DFT results

HSE06 predicts that a defect pair of silver replacing zinc and gallium replacing zinc in B4 ZnO (charge +1, spin 1/2, about C1 symmetry, nucleus: Zn with 4 O at 1.96 to 1.99 Å, 3.07 Å from the atom with the most spin) (remark: the isotropic part lacks core polarization) has an isotropic part of the zinc-67 hyperfine coupling of -5.69 MHz and a ⁶⁷Zn anisotropic hyperfine constant b (A∥ = a + 2b) of 0.78 MHz.